Calculated properties

* NbW5 (Cmmm, #65), slab: large: RPBE RPBE adsorption energy of O -1.83 eV
* VP2O7 (P21, #4): r2SCAN+U computed Eg (direct) 1.11 eV
* PbZrO4 (P21, #4): the study of doping limits (r2SCAN, against HSE06's band edges) lowest Fermi level attainable by p-type doping, referenced to the VBM 1.07 eV, n-type pinning energy below the CBM -0.52 eV
* ZrPd3In2 (P-3m1): r2SCAN+rVV10 net magnetization 0.0 μB per atom
* Hf2NbC2 (C2/c, #15), (010) face: DFT-r2SCAN vacuum work function 2.7 eV
* V5Ge (P42/mmc, #131): DFT-r2SCAN density ρ 6.81 g/cm^3, E_hull (compound itself excluded from the hull) -10 meV per atom, atomisation energy per atom 4.81 eV atom⁻¹, electronic density of states at the Fermi level N(EF) 1.10 per eV per atom
* Ag2Al5 (R-3m, #166): DFT-r2SCAN crystal elongation from the Wulff construction 1.31, flatness of the Wulff polyhedron 1, surface energy weighted by Wulff facet area fractions 0.814 J m⁻², energy of formation for a particle 5 nanometres in size 0.102 eV atom⁻¹, sphericity of the Wulff shape 0.87
* ZrNb3C4 (Cmmm, #65): DFT-r2SCAN shear modulus G 206 GPa, Young's modulus (Y) 500 GPa
* Y3CoO6 (Cmc21, #36), (110) face: r2SCAN+U ΔE_ads(NH3) at a metal/metalloid cation site -1.05 eV
* CdGaSbTe (R3m): DFT-r2SCAN shear modulus G 23 GPa, Young's modulus (Y) 58 GPa
* Ca6Sn2O (Fm-3m, #225), point defect N_i: the study of a defect (r2SCAN, against HSE06's band edges) energy of formation of the defect with the Fermi energy at the gap centre, in the growth limit that favours it -0.44 eV, interstitial formation energy at mid-gap (elemental reference) -3.74 eV
* Ba3(BO3)As (P63/mmc, #194): DFT-r2SCAN B0 49 GPa
* BaGa4O7 (C2/c, #15): DFT-r2SCAN conduction-band effective mass 0.38 m₀
* Nb7Fe6 (R-3m, #166), (0001) face: DFT-r2SCAN r2SCAN E_ads(H2O, molecular) -0.84 eV
* MoPt3Si4 (Pnma, #62), (001) face: DFT-r2SCAN vacuum work function 4.8 eV
* ZrTa2AlC2 (P63/mmc), (10-10) surface: DFT-r2SCAN ΔE_H* (r2SCAN) -0.652 eV